First-principles data

formula & space group & case & theory & remark & result \\
\hline
Ga4Ge4Te3S & Pm & - & rev-vdW-DF2 & - & calculated bandgap 0.27 eV \\
Co2Pd2Ni5 & C2/m, #12 & - & DFT-r2SCAN & - & average distance d_avg from Pd to the 12 nearest atoms 2.574 angstrom \\
Sb6SeTe8 & C2/m, #12 & two-dimensional (2D) nanosheet, 1-layer & HISS & - & E_vac − E_CBM 4.19 eV \\
HfVS2Se2 & Pm, #6 & two-dimensional (2D) nanosheet, 1-layer & HISS & - & electronic density of states near the Fermi level (within about 0.2 eV) 0.209 states/eV per atom; spin polarization around the Fermi energy 46.22 %; largest single-site spin moment (m_max) 1.715 μB \\
AgTlO2 & R-3m, #166 & (11-20) face, 6.9 Å thick layer & r2SCAN+D4 & - & VBM depth below vacuum 5.37 eV \\
Ru3CuAl2 & P-3m1, #164 & (10-10) face, 7.3 Å thick layer & HSE12s & - & work function φ 4.85 eV \\
Y6NiI10 & P-1, #2 & Te substituting for I (site 2 of 5), Te doping level: 5% & DFT-r2SCAN & - & cell spin magnetic moment 1 μB; largest single-site spin moment (m_max) 0.070 μB \\
ZnSnAsSb & Cc & - & DFT-r2SCAN & - & average volume per atom 28.3 Å3/atom \\
Mg2Cd2Te3Se & C2 & - & DFT-PBEsol & - & average volume per atom 32.0 Å3/atom \\
Cd5Zn2S6Se & R3m, #160 & neutral Cd-site vacancy (site 2 of 5), 42-atom supercell, referenced to the pure elements & r2SCAN+rVV10 & doubtful: it includes the strain energy of another functional's geometry & formation energy E_f 4.56 eV \\
Tl2CrFeF6 & I4/mmm, #139 & - & DFT-HSE06 & - & calculated maximum gap around the Fermi energy 2.573 eV; calculated ε(lowest unoccupied) − ε(highest occupied) 2.573 eV; largest single-site spin moment (m_max) 3.727 μB \\
BaSrPt2Ga2 & P-3m1, #164 & - & PET-OMAD-S (machine-learned potential) & - & average volume per atom 24.8 Å3/atom \\
Ca2Pd4SnSi3 & P-4m2, #115 & - & r2SCAN+rVV10 & - & electronic density of states near the Fermi level (within about 0.4 eV) 0.438 states/eV per atom \\
Nb5Ni & - & (010)-oriented slab, roughly 13 Å in thickness, a {110} face of the cubic parent, outermost niobium substituted with vanadium & DFT-HSE06 & - & electronic density of states near the Fermi level (within about 0.2 eV) 1.019 states/eV per atom \\
Sb2S2Te & R-3m, #166 & two-dimensional (2D) nanosheet, 2 monolayers & HSE06+D3 & - & E_vac − E_CBM 4.74 eV \\
Ba2MgGa3Al4 & P-4m2, #115 & neutral Al-site vacancy (site 2 of 3), 30-atom supercell & r2SCAN+SOC & - & electronic density of states near the Fermi level (within about 0.4 eV) 0.284 states/eV per atom \\
SrCaRhGa & - & (11-20)-oriented slab, thickness: approx. 11 Å, indexing: ordered cell & DFT-r2SCAN & - & work function φ 3.03 eV \\
Sr2LaAg6 & P6/mmm & (10-10) surface, 7.1 Å film & DFT-HSE06 & - & work function φ 3.22 eV \\
CaCl2 & - & (101) film, about 14 Å thick & GW (G₀W₀@r2SCAN) & doubtful & calculated bandgap 8.67 eV \\
Ti2In2N & R-3m, #166 & neutral N self-interstitial, 35-atom supercell, referenced to the pure elements & r2SCAN+D3(BJ)-ATM & doubtful: it includes the strain energy of another functional's geometry & formation energy E_f 0.04 eV \\
Sc4Rh7Ge6 & Im-3m & Hf substituting for Sc, 1 in 8 & DFT-HSE06 & - & substitution energy E_sub 0.33 eV \\
BaMnIn3 & Pm-3m, #221 & - & DFT-PBEsol & - & average volume per atom 26.2 Å3/atom \\
LuB2C & Pbam & S substituting for C, 1 in 8 & MS1 & - & electronic density of states near the Fermi level (within about 0.4 eV) 0.184 states/eV per atom \\
YScN2 & P2/m & O substituting for N (site 2 of 4), 1 in 12 & MACE-MPA-0 (machine-learned potential) & - & substitution energy E_sub -3.51 eV \\
calcium orthovanadate (Ca3V2O8) & C2/m, #12 & K substituting for Ca (site 1 of 2), K doping level: 8.33% & DFT (LDA) & doubtful & cell spin magnetic moment 0.210 μB; largest single-site spin moment (m_max) 0.028 μB \\
D019 Ti3In & P6_3/mmc, #194 & Ta substituting for In, 1/6 substitution & OFR2 & - & substitution energy E_sub 1.06 eV \\
Cu2HgSiS4 & I-42m & (100) surface, 5.4 Å film & DFT-PBEsol & - & E_vac − E_CBM 4.75 eV \\
BaYSe2F & P4/mmm, #123 & neutral O at an interstitial site, 30-atom supercell & DFT-HSE06 & - & calculated maximum gap around the Fermi energy 2.607 eV; calculated ε(lowest unoccupied) − ε(highest occupied) 2.607 eV \\
Ca2Mg5Y & I4/mmm & (100) surface, 8.0 Å film & r2SCAN+D3(BJ)-ATM & - & work function φ 3.41 eV \\
TiMo3 & Fm-3m, #225 & - & DFT (LDA) & - & electronic density of states near the Fermi level (within about 0.2 eV) 0.798 states/eV per atom; avg. Fermi velocity vF 5.645 10⁵ m/s \\
Mn4SiGe3 & R3, #146 & - & DFT-PBEsol & - & average volume per atom 12.1 Å3/atom \\
ErTiSi & P4/nmm, #129 & (100) face, 4.0 Å thick layer & DFT-PBEsol & - & net magnetic moment μ 1.13 Bohr magnetons per atom \\